First-principles data

[LAK on r²SCAN geometries] amorphous InGaZnO4 quenched at 3 K/ps, Zn atom (bonded to 4 O; 2.86 Å from the defect) at interstitial H (charge +1; as a hydroxyl; nearest metals Ga at 2.3 Å, Ga at 2.7 Å, In at 2.8 Å, Zn at 2.9 Å and In at 3.0 Å) (remark: such values missed their lab check; a learned potential made the glass; includes a lasting rearrangement of the glass): ⁶⁷Zn NQCC (C_Q) = 34.3 MHz